Computed values

Crystal	Symmetry	System	Functional	Remark	Result
Sc$_{2}$InN$_{3}$	Pmmn	-	HSE12	-	calculated band gap 2.41 eV
La2PdCu3As4	P-4m2	Ba substituting for La, 1 in 8	r2SCAN meta-GGA	-	D(E) averaged from about 0.4 eV below to about 0.4 eV above E$_{F}$ 0.329 states/eV per atom
Ba5Nb4O15	P-3m1	V substituting for Nb (6-fold site), 1 in 4	HSE06 hybrid DFT	doubtful: it includes the strain energy of another functional's geometry	energy of substitution 2.23 eV
MoNi$_{5}$	Cmmm	-	SCAN+rVV10	doubtful: it includes the strain energy of another functional's geometry	formation energy 0.02 eV per atom
KCdSbCl$_{6}$	P312	neutral K$_{\mathrm{i}}$ center, 27-atom cell	r2SCAN meta-GGA	doubtful: two programs disagree under PBEsol	net μ$_{spin}$ per cell 1 Bohr magnetons; highest spin magnetic moment among all atomic sites 0.481 Bohr magnetons
Ni$_{7}$Cu$_{5}$	Pmm2	-	DFT (PBEsol)	-	formation energy 0.02 eV per atom
Hf$_{2}$ZrSe$_{6}$	-	sheet	DFT (PBEsol)	-	conduction band minimum below the vacuum level 5.11 eV
LaFeCN	P4/nmm	Co$_{\mathrm{Fe}}$ center, 1 in 8	r2SCAN+rVV10	doubtful: the cells may be in different spin or electronic states, so their differences needn't come from the stated change	energy of substitution -0.58 eV